First-principles data

When a (201) slab of LiCaZn in C2/m is calculated with DFT-r2SCAN, the work function is 2.75 eV. When Ba$_{2}$LaMn$_{2}$O$_{7}$ in I4/mmm is calculated with DFT-r2SCAN, the formation energy is -2.85 eV per atom. We ran an optimally tuned hybrid with spin-orbit coupling on HgAuSeF in P2$_{1}$/m and found that its calculated band gap is 2.87 eV. When Zr$_{5}$Si$_{2}$Sb$_{2}$ in Cmce is calculated with DFT-r2SCAN, the formation energy is -0.93 eV per atom. When a (100) slab of Sc$_{2}$GeS in I4$_{1}$/amd is calculated with DFT-r2SCAN, the work function is 4.02 eV. Experimentally, Ca3GaAs3 (Pnma) has a density of 4.02 g/cm³ (orthorhombic, calculated from X-ray cell). We ran DFT-r2SCAN on Ca3GaAs3 in Pnma and found that its density is 4.02 g/cm³, its energy above competing phases is -22 meV/atom and its cohesive energy is 3.73 eV/atom. We ran r2SCAN+rVV10 on the (121) surface of CdInAlSe4 in I-4 and found that its surface energy is 0.63 J/m². We ran G₀W₀@r2SCAN on K6Ti2O7 in P21/c and found that its calculated least direct gap by G0W0 with spin-orbit coupling is 5.98 eV and its calculated excess of the least direct gap over the band gap by G0W0 with spin-orbit coupling is 0.03 eV.